Simulation summary

According to HSE06, a carbon–vacancy defect pair (C<sub>N</sub>–V<sub>N</sub>) in c-BN (charge +1, spin 1/2, about Cs symmetry, nucleus: B with 3 N at 1.57 Å and 1 C at 1.62 Å, 5.28 Å from the atom with the most spin) (remark: in a test radical the isotropic part was over 25% off the all-electron value) has an isotropic hyperfine parameter a for ¹¹B of 11.7 MHz and a ¹¹B anisotropic hyperfine constant b (A∥ = a + 2b) of 1.79 MHz.